First-principles data

r²SCAN+rVV10 predicts that an isolated slab with 5 metal-atom layers built from bulk P42/nmc ZrO2 in the (101) orientation (H2O adsorbed on both surfaces at 6 per 45 Å² each, indexed to lattice parameters 3.6, 3.6 and 5.2 Å) (remark: not checked against measurements) has an effective coordination number in cation layer 1 (counted from the surface, mean of both faces) of 6.0, an effective coordination number in cation layer 2 (counted from the surface, mean of both faces) of 6.5 and an effective coordination number in cation layer 3 (counted from the surface, mean of both faces) of 6.5.